HSE06 gives B on Si's site next to P on Si's site in Si2N2O in Cmc21 (charge -1, spin 1/2, about C1 symmetry, nucleus: B with 1 O at 1.47 Å and 3 N at 1.57 to 1.59 Å, part of the defect, 3.03 Å from the atom with the most spin) (remark: this charge is never the stable one) a ¹¹B quadrupolar coupling constant C_Q of -0.25 MHz, a η of 0.84, a N↑ − N↓ in the atom's Voronoi cell of 0.056 electrons, a l = 0 projected spin population in the atom's PAW sphere of 0.014 electrons and an integrated p spin density inside the atomic PAW sphere of 0.038 electrons.
LDA on r²SCAN+rVV10 geometries predicts that Zr substituting for Hf at the 180° domain wall on (010) in ferroelectric orthorhombic (Pca2_1) HfO2 (with the tetragonal pattern kept and the polar layers in register, at -1% biaxial strain across the polar axis, charge 0, defect at (0, 0, 0) of the non-polar parent's cell, one defect per 53 Å² of wall, wall moving with oxygen staying in its cation tetrahedron) (remark: not checked against measurements; may be far too low, as this method favours a form midway through the step) has an energy barrier for the domain wall to step through the defect in the easier direction of 0.092 eV, a barrier to the wall stepping through the defect in the less favorable direction of 0.132 eV and an intrinsic domain-wall motion barrier (no defect) for the same wall area of 0.128 eV.
HISS predicts that a F–vacancy defect pair (F_i–v_Si) in 4H-silicon carbide (on the hexagonal site of Si, net spin 0 μB at charge +1 and 1 μB at charge 0) (remark: the same atoms are lower as another defect; the spin is unsure; such values missed their lab check) has an emission linewidth at 0 K for electron capture by the +1 charge state of 0.41 eV.
r2SCAN predicts that interstitial Ga in zinc-blende GaP in F-43m (net spin 1 μB at charge +2 and 0 μB at charge +1, in a metastable form at charge +1) (remark: such barriers missed their lab check, and real ones can be far lower) has a classical hole capture barrier at charge +1 from the configuration coordinate diagram of 0.13 eV and a hole capture barrier from Marcus theory (initial charge state +1) of 0.14 eV.
HSE06 ΔSCF on r²SCAN+rVV10 geometries predicts that a Cl atom (bonded to Ta, and to Hf of the surface; Cl-Ta 2.40 Å, Cl-surface Hf 2.85 Å) of intact adsorbed TaCl5 on bare monoclinic HfO2(001) (coverage 0.95 per nm²) (remark: its lab check passed, but had no case like this; the surface is metastable, as it has a lower form; at best metastable, as a reacted form is lower) has an E_B(Cl 2p3/2) (adsorbate-free surface E_vac = 0, calibrated to one experimental line) of 204.85 eV.
PBEsol on rescaled r²SCAN geometries predicts that Br trapped at a vacancy of N in dititanium nitride (Ti2N) in No. 136 (remark: not checked against measurements) has a base-10 logarithm of the number of vacancies per host atom needed to bind half of the bromine atoms at 100 °C of -25.9, a base-10 logarithm of the number of vacancies per host atom needed to bind half of the bromine atoms at 400 °C of -14.1 and a base-10 logarithm of the number of vacancies per host atom needed to bind half of the bromine atoms at 800 °C of -8.6.
r²SCAN on r²SCAN+rVV10 geometries gives a C atom (bonded to 3 H and O) of intact adsorbed MeOH on hydroxylated β-Ga2O3(010), with 5.8 terminal OH and 5.8 bridging OH per nm² (coverage 0.73 per nm²) a net Bader charge of the carbon atom in the ground state of 0.45 e, a Bader charge on C in the core-hole state, including the charge of the hole of -0.61 e and an adsorbate's uptake of Bader electrons in response to core ionisation (overstates the charge transfer) of 0.13.
r2SCAN predicts that a Ga atom (neighbours O at 1.92, 1.94, 2.00 and 2.01 Å; H at 1.56 Å; nearest metal Ga at 2.89 Å; 1.56 Å from the defect) at interstitial H (charge -1; as H on metal; nearest metals Ga at 1.6 Å, In at 2.5 Å, Ga at 2.7 Å, Ga at 2.8 Å and In at 3.5 Å) in non-crystalline In-Ga oxide of metal composition In:Ga = 1:2 (remark: such values missed their lab check; a learned potential made the glass; usually not the lowest form at this charge; includes a lasting rearrangement of the glass) has a nuclear quadrupole coupling constant C_Q of ⁷¹Ga of -13.2 MHz and a quadrupole asymmetry parameter η of 0.60.
r²SCAN+rVV10 gives initially bare Si(100), with buckled dimers (p(2×2)), after adsorbing 3.4 I per nm² (1.18 nm² cell) (remark: this method missed its lab check on level shifts) an E_VBM − E_vac for the upper half of the slab of -5.49 eV and a local LUMO energy in the slab's upper half (vacuum level as zero) of -4.76 eV.
r²SCAN with HSE06 band edges gives interstitial Al (Al_i) in alpha-silicon nitride in No. 159 (remark: a lower state may be missing; a charge may not be stable; the carriers may be the host's own) a lowest value of q among the stable charge states of -5 e.
r²SCAN+rVV10 gives 1L SnSiSSe (SnS-type, top Si/Se, bottom Sn/S) (in a form with the polar displacement along the diagonal, on its own relaxed lattice) (remark: not checked against measurements; the gap closes away from the polar form, so it's sensitive to the k-mesh) an energy difference ΔE relative to the polar phase of 101.99 meV per 4-atom cell.
r2SCAN predicts that a vacancy–O defect pair (VF–OF) in alpha-calcium fluoride (charge -1, C2v symmetry, local vibrational mode: the 3rd highest of 3) (remark: may lie within the host's longitudinal optical band) has a fractional contribution of the defect's oxygen atom to the kinetic energy of the mode of 0.50, a greater of the fractional contributions to the mode kinetic energy from the 2 Ca neighbours 2.21 Å away from the O of the defect of 0.04, a lesser of the fractional contributions to the mode kinetic energy from the 2 Ca neighbours 2.21 Å away from the O of the defect of 0.04 and an angle of the mode eigenvector to a ⟨100⟩ axis at the defect's oxygen atom of 1 degrees.
r2SCAN predicts that a Zn atom (bonded to 4 O; 3.97 Å from the defect) at an O vacancy holding one H (charge -1; as H on metal; the missing O was bonded to 1 In and 2 Zn; nearest metals Zn at 1.8 Å, In at 2.4 Å, Zn at 2.4 Å, In at 3.4 Å and Zn at 3.7 Å) in non-crystalline In-Zn oxide of metal composition In:Zn = 1:1 (remark: such values missed their lab check; a learned potential made the glass; it may ionize in a larger cell; metals trap two of the electrons, and in HSE06 such forms are almost never as stable as charge +1) has a ⁶⁷Zn quadrupolar coupling constant C_Q of -24.8 MHz and a quadrupole asymmetry parameter η of 0.80.
harmonic transition-state theory on rev-vdW-DF2 gives Mo(PF3)2* → Mo(PF3)* + PF3* on Si-terminated Mo5Si3(110) (remark: this method missed its lab check on barriers; an earlier saddle may be higher) a log10 k_fwd (s⁻¹) at 200 °C of -6.3, a log10 k_fwd (s⁻¹) at 300 °C of -3.0 and a log10 k_fwd (s⁻¹) at 400 °C of -0.6.
r²SCAN+rVV10//rev-vdW-DF2 predicts that the reaction HCl* → Cl* + H* on Ni-terminated δ-Ni2Si(100) (axes b < a < c) precovered with 3.8 SiCl per nm² (1.05 nm² cell) (remark: the same calculation in rev-vdW-DF2 missed its lab check on clean surfaces' barriers; any barrier to entering the layer is left out) has a transition-state energy relative to the gas-phase reactant of -0.72 eV.
r2SCAN predicts that polar o-HfO2 co-doped on the cation sublattice with Al (6.25%) and W (3.12%) (stress-free, one quasi-random Hf29Al2WO64 cell, uniform polarization reversal with oxygen crossing the cation planes, through Pbcm) (remark: not checked against measurements) has a switching barrier E_b of 175.0 meV per formula unit, a relative energy of the reversed state (initial state = 0, dopants not redistributed) of 6.6 meV per formula unit and a switched charge density along c divided by two (P_s) of 79.7 μC/cm².
r2SCAN gives a Zn atom (bonded to 4 O; 2.59 Å from the defect) at an O vacancy (charge 0; the missing O was bonded to 3 Ga; nearest metals Ga at 1.6 Å, Ga at 2.5 Å, Zn at 2.6 Å, Ga at 2.6 Å and Ga at 3.3 Å) in a-InGaZnO (In:Ga:Zn = 1:3:2) (remark: not checked against measurements; a learned potential made the glass; with the core hole its sign may differ) an initial-state contribution to the Zn 1s binding energy shift from the average over Zn atoms in the defect-free film of -0.02 eV and an initial-state zinc 1s core-electron binding energy minus that of the same atom without the defect of 0.39 eV.
ωB97M-V/SMD//B3LYP-D4 predicts that the aqueous cleavage of the Ge-H bond of GeH2(GeH3)-H (a cluster model of germanium) by NH2O⁻ (3 further explicit waters, etchant at 1 mol/L, associative path) (remark: this method missed its lab check; the change with temperature is unreliable; ωB97M-V's barriers for Ge and SiGe are far above those from measured etch rates) has a Gibbs free energy of activation ΔG‡ at 80 °C for the greatest climb from the reactants or any previously reached minimum of 128.8 kJ mol⁻¹ and a log10(k_Eyring/s⁻¹) per bond at 80 °C with 1 mol/L etchant of -6.2.
harmonic transition-state theory on optB88-vdW//rev-vdW-DF2 predicts that the conversion of surface-bound HCOOH to surface-bound CHOH and one O adatom on Mo(110) with acac preadsorbed at an areal density of 2.3 nm⁻² (1.75 nm² cell, acac: acetylacetonate) (remark: the same calculation in rev-vdW-DF2 missed its lab check on clean surfaces' barriers; the layer has a lower arrangement that the search missed; any barrier to entering the layer is left out) has a base-10 logarithm of the reaction probability per incident gas molecule at 300 °C, if not blocked by the layer of 0.0.
PBEsol predicts that the band of the Si-O stretch of OH bonded to Si (mixed with the bend of OH bonded to Si; motion of the slab's own bonds; the higher in wavenumber of 2 such; 3 modes per cell) on Si0.5Ge0.5(100), with OH on each dimer's Si and H on its Ge, on alternate sides of the row (1.2 nm² cell) (remark: not checked against measurements; one random arrangement of the alloy) has an absolute IR intensity A per cell (E-field perpendicular to the surface) of 5.1 km/mol.
rev-vdW-DF2 gives the reaction IrCp(CO)2* + O* → Ir(CO)2* + cyclo[CH(O)CHCHCHCH]* on Ir(211) precovered with 7.7 O per nm² (1.82 nm² cell) (remark: this method missed its lab check on clean surfaces' barriers; an adsorbed state may be short-lived; a lower path, on which other bonds change too, may exist; only an estimate, as no saddle converged) an E_a relative to separately adsorbed reactants of 2.44 eV.
HISS gives Si_2O≡Si dangling bond near the Si(001)/HfSiO4 interface (0.7 Å into the Si from interface 1, the upper (001) face of Si against HfSiO4, total charge 0, reaction: Si• + H2O → Si-OH + H) (remark: one path at one site in one model; the start was held apart, and is no minimum; the released atom ends up bonded, not free; the path dips below its start; not checked against measurements) an energy of the initial state with respect to the neutral dangling bond plus free H2O of 0.29 eV.
harmonic transition-state theory on RPBE//rev-vdW-DF2 gives the reaction Ti(C6H6)* → Ti* + C6H6* on Si/Ti-terminated C54-TiSi2(131) (axes a < b < c) (remark: a much lower path may exist; only an estimate, as no saddle converged) a log10 k_fwd (s⁻¹) at 200 °C of -2.1, a log10 k_fwd (s⁻¹) at 300 °C of 0.6, a log10 k_fwd (s⁻¹) at 400 °C of 2.6 and a log10 of the backward rate constant in site⁻¹ s⁻¹ at 300 °C and unit coverages of 11.7.
r2SCAN predicts that an O atom (bonded to 1 In, 1 Ga and 1 Zn at 1.81 to 2.19 Å) in a-InGaZnO (In:Ga:Zn = 1:2:1) (defect-free, quenched sample 7) (remark: such values missed their lab check; a learned potential made the glass) has a nuclear quadrupole coupling constant C_Q of ¹⁷O of 5.23 MHz and a quadrupole asymmetry parameter η of 0.12.